First-principles data

compound; symmetry; case; method; remark; computed band gap [eV]; experiment
hcp Ag; -; biaxially strained by -1.2% in the (0001) plane; PBE; -; 0.00; unstrained Ag (Fm-3m): band gap = 0 eV (a metal, no gap)
ZnSnN2; P-6m2, #187; -; PBEsol+D3(BJ); -; 0.00; -
Sb4Se3Te3; -; ultrathin sheet; HSE06@PBE; -; 0.58; -
Al2O3; R3m; -3% biaxial strain in the (0001) plane; GW (G0W0 from PBE); -; 7.00; unstrained Al2O3 (α, R-3c): band gap = 8.8 eV (direct)
TlGaSe2; I222; +2% uniaxial strain along [010]; HSE06@PBE; -; 0.94; unstrained TlGaSe2 (monoclinic, C2/c): band gap = 1.95 eV (indirect)
CuBiAsCl; R3m, #160; at a pressure of 1 GPa; PBE; -; 0.55; -
MnPtNi6; Fm-3m, #225; -; PBEsol; -; 0.00; -
Ag2In2SeTe3; Pm, #6; Pm chemical order, 58% hetero-pairs; PBEsol; -; 0.00; -
AuI; P42/ncm; +3% biaxial strain in the (001) plane; PBE0; -; 2.87; -
MnAlO3; P-1, #2; biaxially strained by -1.2% in the (001) plane; PBE; -; 1.22; -
PtIrGeSi; Pmn2_1, #31; +1% axial strain in the [010] direction; PBEsol; -; 0.00; -
Sn5MgO6; P4mm; -; rev-vdW-DF2; -; 0.69; -
B4 MgO; -; -; GW (G0W0 from PBE); -; 5.77; MgO (rock-salt, Fm-3m): band gap = 7.8 eV (approximate)
HgSiN2; I-42d, #122; at a pressure of 2.5 GPa; PBE; -; 0.68; -
K2CuSbI6; Fm-3m, #225; -; rSCAN; doubtful: the gap is so narrow that the bands may be crossed or inverted; 0.10; -
GeSc2Te4; -; ultrathin sheet, +0.8% uniaxial strain along the shortest lattice vector; SCAN; -; 1.01; -